Crystal  Symmetry  Case  Functional  Remark  Surface energy σ [J/m²]  observed
zinc-blende GaP  F-43m  (110) surface, 15.4 Å film  r2SCAN  -  0.92  surface energy 1.9 J/m² (zinc-blende, (110) face)
bismuth triselenide  No. 62  (100)-oriented surface, thickness t = 5.8 Å  PBEsol  -  0.14  -
AgBiSCl2  No. 63  (100)-oriented surface, thickness t = 6.0 Å  PBE  -  0.24  -
TiGeO4  No. 65  (010)-oriented surface, thickness t = 12.9 Å  SevenNet-0 (machine-learned potential)  -  0.65  -
LiGeSi  No. 160  (11-20)-oriented surface, thickness t = 9.7 Å  PBE  -  0.84  -
tungsten  No. 229  (110)-oriented surface, thickness t = 15.6 Å  PBEsol  -  3.59  W (Im-3m): mean surface energy 2.9 J/m²
ZrSiC2  R3m  (11-20) surface, 4.9 Å film  optB88-vdW  doubtful: it includes the strain energy of another functional's geometry  1.87  -
SrCa  No. 123  (110)-oriented surface, thickness t = 14.4 Å  r²SCAN+D4  doubtful: it includes the strain energy of another functional's geometry  0.44  -
cubic cadmium(II) sulfide  No. 216  (110)-oriented surface, thickness t = 10.5 Å  PBE  -  0.35  -
A-type scandium(III) oxide  -  (0001)-oriented surface, thickness t = 5.6 Å  WC  doubtful: it includes the strain energy of another functional's geometry  0.62  -
CsRbH2  No. 166  (11-20)-oriented surface, thickness t = 10.7 Å  MACE-MPA-0 (machine-learned potential)  -  0.28  -
Ga5PAs4  No. 160  (11-20)-oriented surface, thickness t = 4.0 Å  optB88-vdW  doubtful: it includes the strain energy of another functional's geometry  0.60  -
LiSiNO  No. 29  (100)-oriented surface, thickness t = 13.1 Å  PBEsol  doubtful: it includes the strain energy of another functional's geometry  1.65  -
Sn2SeTe  No. 12  (100)-oriented surface, thickness t = 21.3 Å  PET-OMat-S (machine-learned potential)  -  0.21  -
YRu2P2  No. 139  (100)-oriented surface, thickness t = 4.0 Å  MACE-MPA-0 (machine-learned potential)  -  1.73  -
HfPtSi  No. 62  (001)-oriented surface, thickness t = 18.7 Å  MACE-MPA-0 (machine-learned potential)  -  2.09  -
ZrTi2N3  No. 71  (001)-oriented surface, thickness t = 13.9 Å  PBE  -  2.70  -
HfTiN  No. 31  (100)-oriented surface, thickness t = 4.7 Å  PBEsol  -  2.65  -
Co4Pd  No. 71  (010)-oriented surface, thickness t = 7.1 Å  PW91  doubtful: it includes the strain energy of another functional's geometry  2.39  -
β-cuprous chloride  -  (11-20)-oriented surface, thickness t = 7.4 Å  PBEsol  -  0.06  -
Fe2Ni  P-3m1  (10-11) surface, 4.0 Å film  PBEsol  -  2.37  -
RuCuAl2  Cmme  (110) surface, 4.3 Å film  MACE-MPA-0 (machine-learned potential)  -  1.56  -
orthorhombic iridium monosilicide  -  (100)-oriented surface, thickness t = 8.3 Å  PBE  doubtful: it includes the strain energy of another functional's geometry  2.57  -
CuBiOTe  No. 129  (100)-oriented surface, thickness t = 4.1 Å  PBE  -  0.24  -
epsilon-Ti2N  P42/mnm  (001) surface, 7.5 Å film  r²SCAN+rVV10  doubtful: it includes the strain energy of another functional's geometry  3.19  -
In2AlP2As  P3m1  (11-20) surface, 6.2 Å film  PET-OMat-S (machine-learned potential)  -  0.65  -
YScInN3  No. 44  (100)-oriented surface, thickness t = 8.4 Å  PBE+rVV10L  doubtful: it includes the strain energy of another functional's geometry  2.37  -
gamma-TiCu  P4/nmm  (100) surface, 6.2 Å film  RPBE  -  1.82  -
SnGeTe2  No. 8  (010)-oriented surface, thickness t = 8.5 Å  CHGNet 0.3.0 (machine-learned potential)  -  0.11  -
NiCu6  No. 12  (100)-oriented surface, thickness t = 8.3 Å  r2SCAN  -  1.76  -
TiMoSi4  No. 22  (110)-oriented surface, thickness t = 6.1 Å  RPBE  doubtful: it includes the strain energy of another functional's geometry  2.14  -
FeSi-type OsSi  P213  (001) surface, 4.7 Å film  PET-MAD-S 1.6 (machine-learned potential)  -  2.82  -